Computed values

HSE gives Pd adsorbed on free-standing monolayer 1T-SnS₂ (remark: such sites, shapes and spins missed their lab check) a Δz of Pd above the outermost atomic plane (q = +1) of 0.33 Å, a Bader charge on Pd (q = +1) of 0.20 e, a net spin magnetic moment (q = 0) of 0.0 μ_B, a nearest-neighbor Pd–S distance in charge state 0 of 2.36 Å, a Δz of Pd above the outermost atomic plane (q = 0) of 0.35 Å and a Bader charge on Pd (q = 0) of 0.03 e.